A Mo–N defect pair (Mo_In–N_O) in cubic indium sesquioxide (charge +1, spin 1/2, on the In site with 6 O at a mean 2.19 Å, about C1 symmetry, nucleus: In with 6 O at 2.17 to 2.25 Å, 3.44 Å from the atom with the most spin) was studied in DD-PBE0 on HSE06 geometries, where its quadrupole coupling eQVzz/h of ¹¹⁵In equals 175 MHz and its net spin on the atom (in its Voronoi cell) equals 0.002 electrons.